First-principles data

DFT-HSE06 predicts that Hf1 Nb2 Sn1(100) (P21/m) (12.7-Å-thick slab) (remark: doubtful: it includes the strain energy of another functional's geometry) has a surface energy per unit area of 2.3 J m⁻².
PET-OMAD-S+D3(BJ) (machine-learned potential) predicts that the (100) surface of Cd2Zn3S3Se2 (Imm2) (4.0 Å film) has a surface energy per unit area of 0.6 J m⁻².
DFT-PBEsol predicts that the (110) surface of La2Rh2Ga (Cmce) (5.1 Å film) has a surface energy per unit area of 1.2 J m⁻².
DFT-r2SCAN gives Ba1 Bi1 Cu1 Se3(010) (P21/m) (4.2-Å-thick slab) a surface energy per unit area of 0.4 J m⁻².
DFT-PBEsol gives Hf1 Nb1 Ta1(11-20) (P3m1) (11.7-Å-thick slab) a surface energy per unit area of 2.2 J m⁻².
SOGGA gives S6 Sn5(010) (C2/m) (11.2-Å-thick slab) (remark: doubtful: it includes the strain energy of another functional's geometry) a surface energy per unit area of 0.5 J m⁻².
r²SCAN+rVV10 predicts that ordered CdSn0.5Ge0.5As2(100) (I-4) (15.1-Å-thick slab) (remark: doubtful: it includes the strain energy of another functional's geometry) has a surface energy per unit area of 0.8 J m⁻².
DFT-HSE06 gives the (110) surface of Ca3Y (P4/nmm) (8.0 Å film) (remark: doubtful: it includes the strain energy of another functional's geometry) a surface energy per unit area of 0.6 J m⁻².
MS1 predicts that Au1 La1 S2(001) (Pmma) (17.3-Å-thick slab) (remark: doubtful: it includes the strain energy of another functional's geometry) has a surface energy per unit area of 0.3 J m⁻².
DFT-PBEsol gives Mg2 Pd3 Sb1(11-20) (P-3m1) (9.1-Å-thick slab) a surface energy per unit area of 1.0 J m⁻².
rev-vdW-DF2 predicts that Ag1 Al1 Hf1 Pd1(110) (F-43m) (6.8-Å-thick slab) has a surface energy per unit area of 1.6 J m⁻².
DFT-r2SCAN predicts that the (100) surface of SrMg2PtSi (I4mm) (8.8 Å film) has a surface energy per unit area of 1.1 J m⁻².
r²SCAN+SOC predicts that Al4 Ge1 Pt1(101) (P4/mmm) (13.8-Å-thick slab) (remark: doubtful: it includes the strain energy of another functional's geometry) has a surface energy per unit area of 1.0 J m⁻².
EAM (force field) predicts that the (10-11) surface of Cu3Al2 (R-3m) (7.0 Å film) has a surface energy per unit area of 1.3 J m⁻².
DFT-PBEsol predicts that the (10-10) surface of HfPd3Al2 (P-3m1) (11.5 Å film) has a surface energy per unit area of 1.8 J m⁻².
DFT-r2SCAN gives Mn1 Ni5 Zn6(001) (Immm) (5.6-Å-thick slab) a surface energy per unit area of 1.8 J m⁻².